Computed values

monoclinic gallium oxide, Re-on-Ga substitution (Re(Ga)), on the Ga site with 6 O neighbours at a mean 2.00 Å, net spin 2 μB at charge +2 and 3 μB at charge +1 | HISS (remark: such values missed their lab check) | vertical emission energy for radiative capture of an electron by the defect in charge state +2: 2.10 eV | vertical photoionisation energy for electron release from charge state +1: 4.29 eV